First-principles data

ScRhGaAl4 (space group P4/mmm) was studied in DFT-HSE06, where its density of states N(E) averaged over approximately E_F ± 0.4 eV equals 0.230 states/eV per atom.